DFT results

Q: What does HSE06 give for NbI2Cl (space group C2/m)?
A: The calculated band gap E_g is 1.10 eV.

Q: What does r²SCAN give for Rb2Pb2Te3 (space group I2_13)?
A: The E_form is -0.75 eV atom⁻¹.

Task: estimate the r²SCAN result for La2Ge2Bi (space group P4/mbm).
Answer: V/N 27.5 Å³ per atom

Task: estimate the r2SCAN+U result for V2O3(OH) (space group P21/m).
Answer: highest magnetic moment on any atom 1.44 Bohr magnetons, saturation magnetization 0.55 T and lowest energy among non-FM spin configurations, referenced to FM 6 meV per magnetic atom

Task: estimate the r²SCAN result for Ti3Pd3BeSi2 (space group P-62m).
Answer: B_0 173 GPa

Q: What does r²SCAN give for CaSc2HfO6 (space group P2_1)?
A: The calculated band gap E_g is 4.58 eV.

Task: estimate the HSEsol result for Cu2CdHfTe4 (space group P-42m).
Answer: net magnetization 0.00 μ_B/atom

Q: What does PBE give for lanthanum nitride (LaN) (space group P6_3/mmc)?
A: The net magnetization is 0.00 μ_B/atom.

Q: What does HSE06 give for lithium antimonate (LiSbO3) (space group C2/m)?
A: The calculated band gap E_g is 4.85 eV.

Task: estimate the r²SCAN result for NaAlS2 (space group Pna2_1).
Answer: E_form -1.41 eV atom⁻¹

Task: estimate the r2SCAN+rVV10 result for NaEu2InS4 (space group I-42m).
Answer: E_form -1.66 eV atom⁻¹

Q: What does r²SCAN give for calcite-type magnesium carbonate?
A: The crystallographic density D_x is 3.02 g/cm3 and the cohesive energy E_c is 5.78 eV atom⁻¹.
In experiments on it, the density is 2958 kg/m³ (trigonal, 298 K) and the cohesive energy is 2707.7 kJ/mol (298.15 K, atomisation enthalpy at 298 K).

Q: What does r²SCAN give for KMn2F6 (space group C2) (remark: the magnetic order is undecided)?
A: The highest magnetic moment on any atom is 4.07 Bohr magnetons, the saturation magnetization is 0.79 T and the lowest energy among non-FM spin configurations, referenced to FM is 1 meV per magnetic atom.

Q: What does PBE give for Mn3Pd2Pt (space group P4/mmm)?
A: The net magnetization is 0.00 μ_B/atom.

Task: estimate the r2SCAN+rVV10 result for TlAuI3 (space group P2_1/c).
Answer: shear modulus G 8 GPa and elastic modulus 20 GPa

Task: estimate the r2SCAN+U result for GaMoO3 (space group R32).
Answer: highest magnetic moment on any atom 1.70 Bohr magnetons and saturation magnetization 0.00 T

Task: estimate the PBE result for ZrTi5Te2 (space group P-4m2).
Answer: V/N 18.4 Å³ per atom

Task: estimate the r²SCAN result for RbSrBi (space group P4/nmm).
Answer: V/N 48.1 Å³ per atom

Task: estimate the r2SCAN+U result for Y4CuFe2O12 (space group P-1).
Answer: highest magnetic moment on any atom 3.29 Bohr magnetons, saturation magnetization 0.00 T and lowest energy among non-FM spin configurations, referenced to FM -2 meV per magnetic atom

Task: estimate the r²SCAN result for GdCo2S (space group P4mm).
Answer: highest magnetic moment on any atom 7.15 Bohr magnetons, saturation magnetization 0.79 T and magnitude of the spin polarization at the Fermi level 10 %

Task: estimate the r2SCAN+rVV10 result for CoMnSe2 (space group Pmc2_1).
Answer: net magnetization 0.50 μ_B/atom

Q: What does r2SCAN+U give for CsCuMnF6 (space group C2/c)?
A: The current spin polarization along the optimal direction is 0.0 %, the maximal altermagnetic spin-splitting energy is 0.00 eV and the average altermagnetic (AM) splitting of opposite-spin bands is 0.000 eV.

Task: estimate the the Bethe-Salpeter equation (on r2SCAN's bands, from G0W0's gap) result for natisite-type lithium titanium silicate (gap: G0W0).
Answer: calculated excitation energy of the lowest bright exciton (using the G0W0 quasiparticle gap) 5.57 eV

Q: What does r2SCAN+U give for KCaCrF6 (space group R3)?
A: The crystallographic density D_x is 2.87 g/cm3 and the formation energy with respect to competing phases is 22 meV per atom.

Q: What does PBE give for V2Rh4ZnGa (space group P4/mmm)?
A: The E_form is -0.45 eV atom⁻¹.

Task: estimate the PBEsol+DMFT at 600 K, paramagnetic result for Rb2Ag2CrS4 (space group Ibam) (double counting: following, kelvin: 600).
Answer: PM-phase electronic gap within DMFT 0.3 eV, largest persistent on-site moment along one axis in the paramagnetic DMFT solution 2.1 Bohr magnetons and maximum DMFT instantaneous local moment √⟨m_z²⟩ 2.57 Bohr magnetons

Task: estimate the r2SCAN+U result for Lu2CoCrO6 (space group P2_1/c).
Answer: calculated smallest valence-to-conduction band separation at the same k-point 1.96 eV

Task: estimate the r2SCAN+rVV10 result for Li3Ca2Mg (space group R-3m).
Answer: net magnetization 0.00 μ_B/atom

Q: What does r2SCANh give for NaBaPdH3 (space group P63/mmc)?
A: The calculated band gap E_g is 2.43 eV.

Task: estimate the r2SCAN+rVV10 result for Ni2TaTe2 (space group Pnma).
Answer: net magnetization 0.00 μ_B/atom

Q: What does r²SCAN give for KNaHfO3 (space group C2/c)?
A: The V/N is 15.9 Å³ per atom.

Q: What does r²SCAN give for Mn4TlP3 (space group P4/mmm)?
A: The net magnetization is 0.00 μ_B/atom.